Simulation summary

| compound | symmetry | system | functional | remark | result |
|---|---|---|---|---|---|
| W2C (tungsten hemicarbide) | P-31m | niobium diffusing by the vacancy mechanism, occupying the W lattice site, associated with a missing W atom | PBEsol on r2SCAN geometries | not checked against measurements; activation energies built on it missed their lab check | migration barrier (in all three dimensions) 3.14 eV; top of the highest hop in which the guest moves (above the lowest guest-vacancy pair) 3.09 eV |
| amorphous Ga-Zn oxide (Ga:Zn = 5:1) | - | Ga atom (with a share of the trapped electrons; neighbours O at 1.86, 1.91 and 1.92 Å; nearest metal Ga at 2.49 Å; 1.53 Å from the defect) at an O vacancy (charge 0; the missing O was bonded to 3 Ga; nearest metals Ga at 1.5 Å, Ga at 1.5 Å, Ga at 2.4 Å, Ga at 2.9 Å and Ga at 3.3 Å) | DFT (r2SCAN) | not checked against measurements; a learned potential made the glass; with the core hole its sign may differ | initial-state Ga 1s binding-energy shift (relative to its element's mean in the defect-free film) -0.54 eV; initial-state Ga 1s binding-energy shift (relative to the same atom without the defect) 0.06 eV |
| reaction MoH2Cp2* → MoHCp2* + H* on Si-terminated tetragonal MoSi2(112) precovered with 4.8 I per nm² | - | surface cell area 1.65 nm² | rev-vdW-DF2 | this method missed its lab check on clean surfaces' barriers; the surface itself rearranges; the layer rearranges into a higher form than its reference, and a lower one may exist | activation barrier from the adsorbed reactant 0.58 eV |
| solution-phase oxidation of the Si-Si linkage of SiH3-SiH3 (a molecular cluster representing silicon) by H2O2 in water | - | 1 extra explicit H2O, 1 M etchant, one-step oxidation | r2SCAN-D4/SMD//B3LYP-D4 | this method missed its lab check; the change with temperature is unreliable | log10 of the Eyring rate per bond in s⁻¹ (80 °C, 1 mol/L of etchant) -5.2 |
| hydroxylated wurtzite ZnO(0001), with 5.6 bridging OH per nm² | - | O atom (in HO2; bonded to H and O, and to Zn of the surface; accepting an H bond from O, donating an H bond to O) of reacted H2O2 (split into HO2 (on Zn) and H (on O)), coverage 0.92 per nm² | r2SCAN+rVV10 | the slab has an unscreened polarization field; other products may be lower | bond length O-H 1.06 Å; bond length O-O 1.48 Å; bond length O-Zn (to the surface) 2.09 Å; hydrogen-bond length from H to its acceptor (accepted from O) 2.18 Å; hydrogen-bond length from H to its acceptor (donated to O) 1.43 Å; height above the adsorbate-free surface's top heavy atom 0.6 Å |
| reaction Ru(C2H5)Cp(CO)2* → Ru(CH3CH)Cp(CO)2* + H* on Ru(10-15) precovered with 8.9 O per nm² | - | surface cell area 1.69 nm² | optB88-vdW//rev-vdW-DF2 | the same calculation in rev-vdW-DF2 missed its lab check on clean surfaces' barriers; the layer has a lower arrangement that the search missed; the layer rearranges into a higher form than its reference, and a lower one may exist; the search may have missed a lower arrangement of the layer; it binds differently on the clean surface | energy of the transition state less that on the clean surface, both relative to the gas 1.45 eV |
| isolated slab with 5 metal-atom layers built from bulk P21/c ZrO2 in the (111) orientation | - | double-sided HCl adsorption, 3 per side per 49 Å² cell | r2SCAN+rVV10 | not checked against measurements; sensitive to the arrangement of H | change in ionisation energy from the bare film (from the bulk band edge, mean of both faces) 1.86 eV |
| wurtzite ZnO co-doped with Na (4.17% of cation sites) and Al (4.17% of cation sites) | - | cell relaxed to zero stress, single Zn44Na2Al2O48 SQS, lowest-energy polarization inversion path found with no imposed uniformity, 48 f.u. | DFT (PBEsol) | not checked against measurements | switching barrier 50.6 meV per formula unit |
| 3C-SiC | F-43m | Be on C's site, neutral, 2 unpaired electrons | PBEsol (partly with r2SCAN force constants) + T-matrix | not checked against measurements; leaves out scattering by the defect's spin or reorientation; from a small supercell, whose images affect the defect strongly | lowest resonant phonon-scattering frequency (sharp or broad, from the scattering phase shifts) 3.8 THz |
| (101)-oriented α-cristobalite SiO2 with 4.9 single surface silanol groups per square nanometer | - | etch step (*O)3SiF + H2O(g) → (*O)2SiF(OH) + *OH (H2O breaking the Si-O back bond; biaxially strained by -2%), 1.57 nm² surface cell | r2SCAN+rVV10 | - | Si-O distance at the transition state (a bond that the reaction forms) 1.76 Å; O-H distance at the transition state (a bond that the reaction forms) 1.34 Å; O-H distance at the transition state (a bond that the reaction breaks) 1.11 Å; Si-O distance at the transition state (a bond that the reaction breaks) 2.07 Å; lower bound on the transition state's imaginary frequency 702 cm-1 |
| CCO* dissociation to C2* + O* on CHC/Rh(211) with 3.7 CHC species/nm² | - | surface cell area 1.07 nm² | rev-vdW-DF2 | not checked against measurements | reaction energy (each species adsorbed separately) 1.15 eV |
| amorphous oxide with a metal composition of In:Ga:Zn = 1:2:1 | - | Ga atom (neighbours O at 1.81, 1.86, 1.88 and 1.98 Å; nearest metal Ga at 2.78 Å; 2.11 Å from the defect) at an O vacancy (charge +2; the missing O was bonded to 1 In and 2 Ga; nearest metals Ga at 2.1 Å, Ga at 2.3 Å, In at 3.2 Å, In at 3.4 Å and Ga at 3.5 Å) | LAK ΔSCF on r2SCAN geometries | not checked against measurements; a learned potential made the glass; the structure isn't a minimum in HSE06; includes a lasting rearrangement of the glass; without the cell's charged background, about 0.2 eV higher per unit of positive charge | core-level Ga 2p binding-energy shift (relative to its element's mean in the defect-free film) 0.45 eV |
| CH3NCH* scission to CH2NCH* + H* on Si-terminated IrSi (011) (axis convention b < a < c) precovered by 7.6 Si nm⁻² | - | surface cell area 1.57 nm² | rev-vdW-DF2 | not checked against measurements | reaction energy (each species adsorbed separately) 0.37 eV |
| the reaction CH3CH(CH3)OH* → CH3CH(CH3)O* + H* on Ir(111) precovered with 2.9 PF3 per nm² | - | 1.03 nm² cell | harmonic transition-state theory on rev-vdW-DF2 | this method missed its lab check on clean surfaces' barriers; any barrier to entering the layer is left out; may be too fast, as any rise to the separated fragments isn't counted | log10 of the reaction probability per collision from the gas (300 °C, if the layer doesn't block it) -1.6 |
| AuAl2 (gold dialuminide) | Fm-3m | argon interstitial defect (Ar_i), energetically most favorable site, chemical potential taken from gaseous Ar | r2SCAN+rVV10 on rescaled r2SCAN geometries | not checked against measurements | solution energy (without zero-point energy) 6.29 eV; solution energy (with zero-point energy from r2SCAN) 6.32 eV |
| CH3CH2OH* dissociation to CH2CH2OH* + H* on PF3/Mo(110) with 3.6 PF3 species/nm² | - | surface cell area 1.12 nm² | harmonic transition-state theory on rev-vdW-DF2 | this method missed its lab check on clean surfaces' barriers; any barrier to entering the layer is left out | log10 of the reaction probability per collision from the gas (300 °C, if the layer doesn't block it) 0.0 |